{"compound": "Si-site P at the symmetric tilt grain boundary with (112) boundary plane and [1-10] tilt axis in C11b MoSi2", "system": "substitutional at the most open Si site, one solute per 0.82 nm²", "method": "r2SCAN", "remark": "not checked against measurements", "energy change on moving the solute from a substitutional site in bulk MoSi2 to the segregation site [eV]": -0.14}